Simulation summary

HSE06 hybrid DFT predicts that hexagonal antiperovskite SbBa₃N has a calculated bandgap of 1.52 eV.
GGA-PBEsol predicts that Si3CGe2 in P3m1 (-1.5% biaxial strain in the (10-10) plane, other dimensions held) (remark: doubtful) has a strain energy of 6.252 meV per atom.